GGA-PBEsol predicts that tetragonal strontium iron molybdenum oxide (I4/m, no. 87) has a density of states within about 0.4 eV of the Fermi level of 0.206 states/eV per atom, a spin polarisation near the Fermi level of -79.54 % and a largest spin moment on one atom of 3.607 μB.
r²SCAN gives ditungsten nitride (P6₃/mmc, no. 194) a density of states within about 0.4 eV of the Fermi level of 0.505 states/eV per atom.
GGA-PBEsol predicts that neutral antisite Ti on the Nb sublattice in TiNbMo₆ (P4/mmm, no. 123) (32-atom supercell) has a density of states within about 0.4 eV of the Fermi level of 0.670 states/eV per atom.
WC predicts that Ta3WSe8 (Cm) has a density of states within about 0.4 eV of the Fermi level of 0.472 states/eV per atom.
r²SCAN gives a Zr substitutional on Ti in TiNbCo₆ (Fm3̄m, no. 225) (1 of 4 replaced) a density of states within about 0.4 eV of the Fermi level of 0.983 states/eV per atom.
BEEF-vdW gives an Al substitutional on B (3-fold site) in Nb₃B₄ (C2/m, no. 12) (1 of 20 replaced) a density of states within about 0.4 eV of the Fermi level of 0.310 states/eV per atom.
GGA-PBEsol gives a neutral Sc-on-Hf antisite in ScHfN2 (P63/mmc) (32-atom cell) a density of states within about 0.4 eV of the Fermi level of 0.250 states/eV per atom.
rVV10 predicts that Sn substituting for Al in WFe2Al (P4/mmm) (1 in 8) has a density of states within about 0.4 eV of the Fermi level of 0.838 states/eV per atom, a spin polarisation near the Fermi level of 48.35 %, a net spin moment of the cell of 8.763 μB and a largest spin moment on one atom of 0.706 μB.
r²SCAN predicts that a neutral C interstitial in TiNi2Si2 (I4/mmm) (25-atom cell) has a density of states within about 0.4 eV of the Fermi level of 0.564 states/eV per atom.
r²SCAN+rVV10 predicts that a Ti substitutional on Sc (site 1 of 3) in Sc₃MnS₆ (R3, no. 146) (1 of 9 replaced) has a density of states within about 0.4 eV of the Fermi level of 0.225 states/eV per atom, a spin polarisation near the Fermi level of 98.36 %, a net spin moment of the cell of 13 μB and a largest spin moment on one atom of 4.288 μB.
vdW-DF3-opt1 gives ordered Ta₀.₇₅Nb₀.₂₅W₂ (P3m1, no. 156) a density of states within about 0.4 eV of the Fermi level of 0.497 states/eV per atom.
GGA-PBEsol gives a neutral vacancy on the Mo sublattice in VMoC (P3m1, no. 156) (27-atom supercell) a density of states within about 0.4 eV of the Fermi level of 0.551 states/eV per atom.